{"formula": "monoclinic Rb2GeS3", "sg": "C2/m", "case": "(001) slab, S termination above Rb", "xc": "r2SCAN+rVV10", "surface energy [J/m²]": 0.29}
{"formula": "triclinic CuSeO4·5H2O", "sg": "P-1", "case": "(01-1) slab, H (out of SeH) termination above OH (out of O2H), O (out of OH), H, H (out of OH), O (out of O2H), OH, Se (out of SeH) and H, from the bulk band edges", "xc": "DFT-HSE06", "electron affinity [eV]": 3.16}
{"formula": "Ca3GeO0.5N0.5", "sg": "Pm-3m", "case": "chemically disordered alloy", "xc": "DFT-r2SCAN", "formation energy [eV per atom]": -1.32}
{"formula": "Zr2Al3", "sg": "Fdd2", "case": "(111) surface, ending in Al over Al and Zr", "xc": "DFT-r2SCAN", "work function [eV]": 4.34}
{"formula": "CdGe(As1−xPx)2 (x = 0.104)", "sg": "I-42d", "case": "chemically disordered alloy", "xc": "DFT-HSE06", "computed band gap [eV]": 0.64}
{"formula": "trigonal Zr3C2N", "sg": "P-3m1", "case": "(10-11) slab, a half layer of N termination above Zr", "xc": "DFT-r2SCAN", "outer atoms move out from slab middle (N) [Å]": -0.23}
{"formula": "monoclinic Ca2LaRuO6 (calcium lanthanum ruthenium oxide)", "sg": "Pc", "case": "(010) slab, O termination above O and CaO, from the bulk band edges", "xc": "DFT-HSE06", "ionization potential [eV]": 6.54}
{"formula": "NixPt1−xSi (x = 0.5)", "sg": "Pnma", "case": "chemically disordered alloy", "xc": "DFT-r2SCAN", "formation energy [eV per atom]": -0.57}
{"formula": "orthorhombic ZnAlON", "sg": "Pca21", "case": "(010) slab, ZnO termination above AlN, from the bulk band edges", "xc": "DFT-HSE06", "electron affinity [eV]": 2.73}
{"formula": "orthorhombic CaIn2S4 (calcium indium sulfide)", "sg": "Cccm", "case": "indium on the sulfur site (InS), site 8l at 0.21 0.93 0", "xc": "r2SCAN with HSE06 band edges", "remark": "further charges may be stable", "transition level above valence band (-1/-3) [eV]": 2.98, "transition level below conduction band (-1/-3) [eV]": 0.13}
{"formula": "wurtzite beryllium oxide", "sg": "P63mc", "case": "boron–vacancy defect pair (BBe–VO)", "xc": "DFT-HSE06", "remark": "B_Be–v_O can rearrange into a lower defect", "metastable transition level above valence band (+3/+2) [eV]": 3.48, "metastable transition level below conduction band (+3/+2) [eV]": 6.10, "metastable transition level above valence band (+2/+1) [eV]": 3.28, "metastable transition level below conduction band (+2/+1) [eV]": 6.29, "metastable transition level above valence band (+1/0) [eV]": 6.84, "metastable transition level below conduction band (+1/0) [eV]": 2.73}
{"formula": "tetragonal Ni5SnS2 (nickel tin sulfide)", "sg": "I4/mmm", "xc": "r2SCAN+rVV10", "layer strain when freed [%]": 0.0, "layer spacing in the crystal [Å]": 8.64, "shortest contact between layers [Å]": 3.54}
{"formula": "GexPb1−xSe (x = 0.938)", "sg": "Pnma", "case": "chemically disordered alloy", "xc": "r2SCAN+rVV10", "formation energy [eV per atom]": -0.24}
{"formula": "rhombohedral CaY2ZrO6 (calcium yttrium zirconium oxide)", "sg": "R3", "case": "substitutional nitrogen on the oxygen site (NO), site 9b at 0.01 0.37 0.78", "xc": "DD-RSH-CAM", "transition level above valence band (+3/+2) [eV]": 2.33, "transition level below conduction band (+3/+2) [eV]": 5.26, "transition level above valence band (0/-1) [eV]": 3.51, "transition level below conduction band (0/-1) [eV]": 4.07}
{"formula": "monoclinic In3BiTe (indium bismuth telluride)", "sg": "P21/m", "case": "(10-1) slab, In termination above In and Bi", "xc": "r2SCAN+rVV10", "tensile surface stress averaged over directions [N/m]": 0.2}
{"formula": "orthorhombic KNb3O8 (potassium triniobate)", "sg": "Cmcm", "case": "substitutional hafnium on the niobium site (HfNb), site 4c at 0 0.76 0.25", "xc": "r2SCAN with HSE06 band edges", "emission width at 300 K (electron capture at charge 0) [eV]": 0.68}
{"formula": "AuOF", "sg": "R-3", "case": "Cl on F's site, in equilibrium with the phases into which the crystal would decompose", "xc": "r2SCAN with HSE06 band edges", "formation energy with Fermi level in mid gap [eV]": 0.64}
{"formula": "rhombohedral RbLuO2 (rubidium lutetium oxide)", "sg": "R-3m", "case": "lutetium on the rubidium site (LuRb), in the growth that favours it most", "xc": "r2SCAN with HSE06 band edges", "formation energy with Fermi level in mid gap [eV]": 1.66}
{"formula": "orthorhombic ordered Sb2Se1.5S1.5", "sg": "Pmc21", "case": "sulfur on the selenium site (SSe), site 2a at 0 0.38 0.53, in the growth that favours it most", "xc": "r2SCAN+rVV10 with HSE06 band edges", "remark": "further charges may be stable", "formation energy with Fermi level in mid gap [eV]": 0.01}
{"formula": "alpha-quartz silica", "sg": "P3221", "case": "vacancy–hydrogen defect pair (V_Si–H_i)", "xc": "PBE0", "binding energy (positive if they attract) (v_Si(0) + H_i(+1) → v_Si–H_i(+1)) [eV]": 1.84, "binding energy (positive if they attract) (v_Si(-1) + H_i(+1) → v_Si–H_i(0)) [eV]": 3.83}
{"formula": "Zr2Al4C5", "sg": "R-3m", "case": "(10-11) surface, ending in C over Zr and Al", "xc": "DFT-r2SCAN", "tensile surface stress averaged over directions [N/m]": -0.4}
{"formula": "tetragonal Cu2WTe4 (copper tungsten telluride)", "sg": "P-42m", "xc": "r2SCAN+rVV10", "nearest neighbours (Cu–Te) [Å]": 2.57, "nearest neighbours (W–Te) [Å]": 2.57}
{"formula": "monoclinic AgBS2", "sg": "C2/c", "case": "(11-1) slab, S termination above Ag", "xc": "r2SCAN+rVV10", "outer atoms move out from slab middle (S) [Å]": -0.02}
{"formula": "monoclinic Ba2GeTe2Se2", "sg": "P21/m", "case": "germanium vacancy (VGe), in the growth that favours it most", "xc": "r2SCAN+rVV10 with HSE06 band edges", "formation energy with Fermi level in mid gap [eV]": 1.85}